Computed values

(001)-oriented monoclinic HfO2 after surface hydroxylation (7.6 × 10¹⁴ OH/cm² in bridging sites), surface Hf atom (bonded to 6 O, and to P of the adsorbate; 1.1 Å below the adsorbate-free surface's top heavy atom) beside intact adsorbed PH3, surface coverage 0.95 nm⁻² by r2SCAN+rVV10 -> shortest bond length Hf-O 1.98 Å, longest bond length Hf-O 2.23 Å, bond length Hf-P (to the adsorbate) 2.96 Å